DFT results

We ran r²SCAN+rVV10 on C14H16N6O2 (space group Cc) and found that its Bader partial charge averaged over C sites is 0.37 e, its Bader partial charge averaged over H sites is 0.13 e, its Bader partial charge averaged over O sites is -0.98 e and its Bader partial charge averaged over N sites is -0.87 e.
We ran r²SCAN+rVV10 on Na₃PaPb₂Te₆ (space group C2/m, #12) and found that its Bader partial charge averaged over Na sites is 0.85 e, its Bader partial charge averaged over Pb sites is 0.79 e, its Bader partial charge averaged over Pa sites is 1.93 e and its Bader partial charge averaged over Te sites is -1.01 e.
When C34H28N4 (space group C2/m) is calculated with r²SCAN+rVV10, the Bader partial charge averaged over C sites is 0.11 e, the Bader partial charge averaged over H sites is 0.04 e and the Bader partial charge averaged over N sites is -1.22 e.
When Ag₂Co₃La₈ (space group P2/m, #10) is calculated with r2SCAN meta-GGA, the Bader partial charge averaged over La sites is 0.99 e, the Bader partial charge averaged over Co sites is -1.63 e and the Bader partial charge averaged over Ag sites is -1.50 e.
When Ni₃OPt (space group Pm3̄m, #221) is calculated with r2SCAN meta-GGA, the Bader partial charge averaged over Ni sites is 0.64 e, the Bader partial charge averaged over Pt sites is -0.79 e and the Bader partial charge averaged over O sites is -1.12 e.
When RbCeNiSe3 (space group Cmcm) is calculated with r²SCAN+rVV10, the Bader partial charge averaged over Rb sites is 0.81 e, the Bader partial charge averaged over Ce sites is 1.80 e, the Bader partial charge averaged over Ni sites is 0.42 e and the Bader partial charge averaged over Se sites is -1.01 e.
When O₆Pu₂Tl (space group P312, #149) is calculated with r²SCAN+U, the Bader partial charge averaged over Tl sites is 1.65 e, the Bader partial charge averaged over Pu sites is 2.52 e and the Bader partial charge averaged over O sites is -1.12 e.
When ScTa2O6 (space group P321) is calculated with r2SCAN meta-GGA, the Bader partial charge averaged over Sc sites is 2.06 e, the Bader partial charge averaged over Ta sites is 2.87 e and the Bader partial charge averaged over O sites is -1.30 e.
When CRu₂ScSi (space group Cmcm, #63) is calculated with r2SCAN meta-GGA, the Bader partial charge averaged over Sc sites is 1.75 e, the Bader partial charge averaged over Ru sites is -0.49 e, the Bader partial charge averaged over Si sites is 0.43 e and the Bader partial charge averaged over C sites is -1.21 e.
When Be₆Ir₅Li (space group Immm, #71) is calculated with r2SCAN meta-GGA, the Bader partial charge averaged over Li sites is 0.84 e, the Bader partial charge averaged over Ir sites is -2.08 e and the Bader partial charge averaged over Be sites is 1.59 e.
When Ge₃Zr₅ (space group I4/mcm, #140) is calculated with r2SCAN meta-GGA, the Bader partial charge averaged over Zr sites is 1.05 e and the Bader partial charge averaged over Ge sites is -1.76 e.
We ran r2SCAN meta-GGA on NaSi2O4(OH)·H2O (space group Fdd2) and found that its Bader partial charge averaged over Na sites is 0.90 e, its Bader partial charge averaged over H sites is 0.64 e, its Bader partial charge averaged over Si sites is 3.34 e and its Bader partial charge averaged over O sites is -1.58 e.
When Al₃Ge₂Sc₃Zn (space group P6̄2m, #189) is calculated with r2SCAN meta-GGA, the Bader partial charge averaged over Sc sites is 1.46 e, the Bader partial charge averaged over Zn sites is -2.08 e, the Bader partial charge averaged over Al sites is 0.82 e and the Bader partial charge averaged over Ge sites is -2.39 e.
When AgRhSr₅ (space group P2₁/m, #11) is calculated with r2SCAN meta-GGA, the Bader partial charge averaged over Sr sites is 0.92 e, the Bader partial charge averaged over Rh sites is -2.51 e and the Bader partial charge averaged over Ag sites is -2.10 e.
We ran r2SCAN meta-GGA on Na2Pt(BO3)2 (space group R-3) and found that its Bader partial charge averaged over Na sites is 0.88 e, its Bader partial charge averaged over Pt sites is 1.71 e, its Bader partial charge averaged over B sites is 2.41 e and its Bader partial charge averaged over O sites is -1.38 e.
When HfIr2 (space group C2/m) is calculated with r2SCAN meta-GGA, the Bader partial charge averaged over Hf sites is 1.81 e and the Bader partial charge averaged over Ir sites is -0.91 e.
We ran r2SCAN meta-GGA on Ba₂InO₆Te (space group Fm3̄m, #225) and found that its Bader partial charge averaged over Ba sites is 1.60 e, its Bader partial charge averaged over In sites is 1.89 e, its Bader partial charge averaged over Te sites is 2.88 e and its Bader partial charge averaged over O sites is -1.33 e.
We ran r²SCAN+U on MgCrP2O7 (space group P21/c) and found that its Bader partial charge averaged over Mg sites is 1.78 e, its Bader partial charge averaged over Cr sites is 1.56 e, its Bader partial charge averaged over P sites is 3.90 e and its Bader partial charge averaged over O sites is -1.59 e.
When HfIr₄La₂Si₃ (space group P4̄m2, #115) is calculated with r2SCAN meta-GGA, the Bader partial charge averaged over La sites is 1.58 e, the Bader partial charge averaged over Hf sites is 1.58 e, the Bader partial charge averaged over Ir sites is -1.60 e and the Bader partial charge averaged over Si sites is 0.55 e.
We ran r2SCAN meta-GGA on La2Pd4GeSb3 (space group P-4m2) and found that its Bader partial charge averaged over La sites is 1.61 e, its Bader partial charge averaged over Pd sites is -0.71 e, its Bader partial charge averaged over Ge sites is -0.07 e and its Bader partial charge averaged over Sb sites is -0.11 e.
When Ba2ScAs2 (space group Ibam) is calculated with r²SCAN+rVV10, the Bader partial charge averaged over Ba sites is 1.22 e, the Bader partial charge averaged over Sc sites is 1.45 e and the Bader partial charge averaged over As sites is -1.95 e.
We ran r2SCAN meta-GGA on Fe₃Ni₄Zr₂ (space group C2/m, #12) and found that its Bader partial charge averaged over Zr sites is 1.58 e, its Bader partial charge averaged over Fe sites is -0.20 e and its Bader partial charge averaged over Ni sites is -0.64 e.
We ran r2SCAN meta-GGA on Ni₂S₃Tl (space group P3̄m1, #164) and found that its Bader partial charge averaged over Tl sites is 0.58 e, its Bader partial charge averaged over Ni sites is 0.58 e and its Bader partial charge averaged over S sites is -0.58 e.
When Sc2Ni2Rh4B (space group I4/mmm) is calculated with r2SCAN meta-GGA, the Bader partial charge averaged over Sc sites is 1.62 e, the Bader partial charge averaged over Ni sites is -0.18 e, the Bader partial charge averaged over Rh sites is -0.72 e and the Bader partial charge averaged over B sites is 0.00 e.